DFT results

| crystal | case | functional | remark | result |
|---|---|---|---|---|
| Al(CH3CH(CH2)CH3)* → Al* + CH3CH(CH2)CH3* on Al-terminated Al3Ta(110) | - | harmonic transition-state theory on RPBE//rev-vdW-DF2 | - | 200 °C forward rate constant, log10(k/s⁻¹) 6.5; 300 °C forward rate constant, log10(k/s⁻¹) 7.6; 400 °C forward rate constant, log10(k/s⁻¹) 8.4; common logarithm of the rate constant of the back reaction in s⁻¹ per site, at 300 °C and unit coverages 6.9 |
| loss of one H atom from adsorbed PH3 to the surface, forming PH2* and H*, on Si-terminated MoSi2(112) in the tetragonal phase | - | harmonic transition-state theory on rev-vdW-DF2 | this method missed its lab check on barriers; the saddle has no imaginary mode on a rigid slab | 200 °C forward rate constant, log10(k/s⁻¹) 10.0; 300 °C forward rate constant, log10(k/s⁻¹) 10.2; 400 °C forward rate constant, log10(k/s⁻¹) 10.3; common logarithm of the rate constant of the back reaction in s⁻¹ per site, at 300 °C and unit coverages 2.8; log10 of the reaction probability per gas-surface collision at 300 °C -0.4 |
| reaction Ru(C6H6)(chd)* + O* → Ru(chd)* + cyclo[CH(O)CHCHCHCHCH]* on Ru(0001) | chd: 1,3-cyclohexadiene | harmonic transition-state theory on RPBE//rev-vdW-DF2 | the path may rise further; only an estimate, as no saddle converged | common logarithm of the rate constant of the forward reaction in s⁻¹ per site, at 200 °C and unit coverages 0.5; common logarithm of the rate constant of the forward reaction in s⁻¹ per site, at 300 °C and unit coverages 2.6; common logarithm of the rate constant of the forward reaction in s⁻¹ per site, at 400 °C and unit coverages 4.1; common logarithm of the rate constant of the back reaction in s⁻¹ per site, at 300 °C and unit coverages -3.0 |
| the reaction CH3C(O)O* → CH2C(O)O* + H* on Ir(111) | - | harmonic transition-state theory on RPBE//rev-vdW-DF2 | - | 200 °C forward rate constant, log10(k/s⁻¹) -4.1; 300 °C forward rate constant, log10(k/s⁻¹) -1.2; 400 °C forward rate constant, log10(k/s⁻¹) 0.8; common logarithm of the rate constant of the back reaction in s⁻¹ per site, at 300 °C and unit coverages 5.9 |
| reaction MoCp(NO)* → Mo(Cp)* + NO* on Mo(110) | - | harmonic transition-state theory on r²SCAN+rVV10//rev-vdW-DF2 | the same calculation in rev-vdW-DF2 missed its lab check on barriers; only an estimate, as no saddle converged | 200 °C forward rate constant, log10(k/s⁻¹) 2.0; 300 °C forward rate constant, log10(k/s⁻¹) 4.0; 400 °C forward rate constant, log10(k/s⁻¹) 5.4; common logarithm of the rate constant of the back reaction in s⁻¹ per site, at 300 °C and unit coverages 5.2 |
| the reaction CoCl2* + B* → CoCl* + BCl* on Co(0001) | - | harmonic transition-state theory on optB88-vdW//rev-vdW-DF2 | the same calculation in rev-vdW-DF2 missed its lab check on barriers; the saddle is only one stage's, and another may be higher; a lower path, on which other bonds change too, may exist; DFT didn't follow the whole path | common logarithm of the rate constant of the forward reaction in s⁻¹ per site, at 200 °C and unit coverages 8.0; common logarithm of the rate constant of the forward reaction in s⁻¹ per site, at 300 °C and unit coverages 8.8; common logarithm of the rate constant of the forward reaction in s⁻¹ per site, at 400 °C and unit coverages 9.4; common logarithm of the rate constant of the back reaction in s⁻¹ per site, at 300 °C and unit coverages 6.2 |
| Al(acac)Cl2* → Al(acac)Cl* + Cl* on the Al/Ir-terminated IrAl(110) surface | acac: acetylacetonate | harmonic transition-state theory on rev-vdW-DF2 | this method missed its lab check on barriers | 200 °C forward rate constant, log10(k/s⁻¹) 9.0; 300 °C forward rate constant, log10(k/s⁻¹) 9.7; 400 °C forward rate constant, log10(k/s⁻¹) 10.1; common logarithm of the rate constant of the back reaction in s⁻¹ per site, at 300 °C and unit coverages 6.5; log10 of the reaction probability per gas-surface collision at 300 °C 0.0 |
| the reaction Ta(NH)Br2* → Ta(HBr)NBr* on N-terminated ε-TaN(10-11) | - | harmonic transition-state theory on rev-vdW-DF2 | this method missed its lab check on barriers; only an estimate, as no saddle converged | 200 °C forward rate constant, log10(k/s⁻¹) -11.8; 300 °C forward rate constant, log10(k/s⁻¹) -7.3; 400 °C forward rate constant, log10(k/s⁻¹) -4.1; log10 of the reverse rate constant in s⁻¹ at 300 °C 10.9 |